DFT results

Compound & Symmetry & System & Theory & Remark & Result \\
\hline
reduced-density amorphous InGaZnO$_{4}$ (ρ = 4.75 g cm⁻³) & - & O atom (bonded to 2 In and 1 Ga at 1.82 to 2.16 Å), defect-free, quenched sample 2 & LAK on r²SCAN geometries & such values missed their lab check; a learned potential made the glass & oxygen-17 quadrupolar coupling C_Q 4.77 MHz \\
CaCu$_{4}$Al$_{8}$ & I4/mmm & r2SCAN structure & r²SCAN + Boltzmann transport with a constant mean free path & not checked against measurements & [ρ(B) − ρ(0)]/ρ(0) (orbital, B ⊥ J, mean of three axes, Bλ = 100 T nm) 3.6 %; [ρ(B) − ρ(0)]/ρ(0) (orbital, B ⊥ J, mean of three axes, Bλ = 1000 T nm) 87 %; three-axis-averaged longitudinal orbital magnetoresistance at Bλ = 100 T·nm 1.3 %; three-axis-averaged longitudinal orbital magnetoresistance at Bλ = 1000 T·nm 17 % \\
monoclinic (P21/c) ZrO2 with Ce on 12.5% of the cation sites, with the dopants filling adjacent cation planes in turn, normal to the polar phase's c axis & - & stress-free, Zr28Ce4O64 cell & r2SCAN & - & minimum pseudocubic lattice parameter 5.209 Å; second-longest pseudocubic lattice parameter 5.262 Å; longest pseudocubic axis 5.389 Å \\
CuAu-ordered GaAlAs$_{2}$ & - & Ga-site Mo, an ordered alloy & HSE06 & - & highest thermodynamically stable charge state 1 e; lowest stable charge state q -1 e \\
a-SiO$_{2}$ (4.1 OH/nm²) & - & band of the C-C stretch of CH bonded to two C (mixed with the bend of CH bonded to two C; the highest in wavenumber of 4 such; 2 modes per cell) at the reacting site after the step O-H* + SiPh(OMe)3 → O-SiPh(OMe)2* + MeOH, 1.5 nm² cell & r²SCAN+rVV10 & one small patch, and a learned potential made the glass; the product may have lower forms & mean internuclear distance r of the bonds taking part in the stretch 1.394 Å; Cartesian IFC between the bonded atoms in the bond direction 31.9 eV/Å²; participation of the named motion in the band 59 % \\
gaseous NiCl2(C2H4) & - & name: dichloro(ethylene)nickel & ωB97M-V//ωB97X-D3(BJ) & - & Ni(3d) character of the attached electron's orbital at the anion's equilibrium geometry 90 %; Cl(3p) character of the attached electron's orbital at the anion's equilibrium geometry 10 %; RMS orbital radius of the additional electron in the relaxed negative ion 1.1 Å \\
antipolar o-Hf$_{0.5}$Zr$_{0.5}$O$_{2}$ (Pbca) with Si substituted at 6.25% of the cation sites & - & clamped to the polar phase's (001) plane at -3% biaxial strain, in its own lowest orientation, one quasi-random Hf15Zr15Si2O64 cell & r²SCAN+rVV10 & - & V per cation 32.68 Å^3; (σ$_{xx}$ + σ$_{yy}$)/2 with z along the plane normal, tensile positive -1.8 GPa \\
reaction GaFCl(g) → GaCl(g) + F(g) & - & - & r²SCAN-D4//ωB97X-D3(BJ) & not checked against measurements & bond dissociation energy at 0 K 3.27 eV \\
amorphous Ta2O5 with 4.7 OH per nm² & - & MoCl5 adsorbed on a full inhibitor layer of acetic acid (bound by AcOH + OH* → C2H3O2* + H2O; 3.9 per nm²), less one molecule per cell,, 1.27 nm² cell, gas at 10 Pa & transition-state theory on optB88-vdW//r²SCAN+rVV10 & not checked against measurements; one patch of a glass that a learned potential made; the slab has a lower form; with estimated vibrations & log10 θ$_{eq}$ of the intact molecule at 400 °C, neglecting reactions -0.5 \\
gas-phase ion-pair dissociation e⁻ + CrO$_{2}$ → CrO⁺ + O⁻ + e⁻ & - & - & CCSD(T)//ωB97X-D3(BJ) & not checked against measurements; some of this molecule's thresholds have a large triples correction; spin-contaminated & 0 K thermochemical threshold energy 12.30 eV \\
substitutional O on the Ta site 0.9 Å below the N-terminated ε-TaN(10$\bar{1}$1) surface & - & O relaxes off the site & r²SCAN+rVV10 on rescaled rev-vdW-DF2 geometries & the same calculation in rev-vdW-DF2 missed its lab check on pure metals; a host atom moved far off its site; metastable, as the impurity lies over 1 eV lower away from the site; reference state: metastable, as the impurity lies over 1 eV lower away from the site & segregation energy ΔE$_{seg}$ referenced to a like site 3.3 Å beneath the surface (negative values favour this site) -1.76 eV \\
a-Ga-Zn-O (cation ratio Ga:Zn = 1:2) & - & Zn atom (neighbours O at 1.94, 1.95, 1.96 and 1.97 Å; nearest metal Ga at 2.95 Å; 5.21 Å from the defect) at an O vacancy holding one H (charge 0; as H on metal; the missing O was bonded to 1 Ga and 3 Zn; nearest metals Ga at 2.0 Å, Zn at 2.0 Å, Zn at 2.3 Å, Zn at 2.6 Å and Ga at 3.5 Å) & r2SCAN & not checked against measurements; a learned potential made the glass; the isotropic part lacks core polarization; this form is never the stable one in HSE06 & ⁶⁷Zn Fermi contact coupling constant 21.4 MHz; principal ⁶⁷Zn HFCC (smallest in magnitude) 20.2 MHz; ⁶⁷Zn hyperfine coupling A$_{yy}$ (intermediate-magnitude principal value) 20.4 MHz; largest-magnitude principal value of the ⁶⁷Zn hyperfine tensor 23.6 MHz \\
polar orthorhombic (Pca21) HfO2 with Si on 3.12% of the cation sites & - & stress-free, one quasi-random Hf31SiO64 cell, single domain, axis 1 the long one and 3 along the polarization as counted from fluorite & r2SCAN & not checked against measurements & C$_{44}$ 87 GPa; C$_{55}$ 73 GPa; C$_{66}$ 116 GPa \\
Al-doped monoclinic Hf$_{0.5}$Zr$_{0.5}$O$_{2}$ (P21/c) with Al on 6.25% of cation sites and charge-compensating vacancies on 1.56% of O sites & - & clamped to the polar phase's (111) plane at -1% biaxial strain, in its own lowest orientation, one quasi-random Hf15Zr15Al2O63 cell & r²SCAN+rVV10 & the monoclinic phase is strongly distorted & effective coordination number around O 3.1; mean bond length around O 2.098 Å \\
m-phase ZrO$_{2}$ with P21/c symmetry & - & clamped to the polar phase's (111) plane at +3% biaxial strain, in its own lowest orientation & LDA & not checked against measurements & calculated band gap 3.82 eV \\
solid W(C4H7)(C5H5)(CO)2 (C4H7 has SMILES C=C([CH2-])C) & - & molecular crystal, space group P21/c, 4 formula units per primitive cell, hypothetical packing copied from the Cr analogue & PBE0-D4//rev-vdW-DF2 & the same calculation in rev-vdW-DF2 missed its lab check on differences between like compounds & energy of sublimation in the static-lattice approximation 97.6 kJ mol⁻¹; ΔH$_{subl}$ at 298 K (est., static energy less 2RT) 92.7 kJ mol⁻¹; D4 dispersion contribution to the static sublimation energy 89.5 kJ mol⁻¹ \\